* interstitial O near the SiO2/4H-SiC interfaces on both polar faces (model 3), 4.6 Å into 4H-SiC from interface 1, Si face (0001) of 4H-SiC against SiO2, bonded to 1 C + 1 Si at charge 0 and to 3 Si at charge -2: HSE (remark: one site in one model; shallow levels aren't counted) thermodynamically stable charge state with E_F at the 4H-SiC valence band maximum 0.00 e, stable defect charge in the n-type limit (E_F = E_CBM) of 4H-SiC -2 e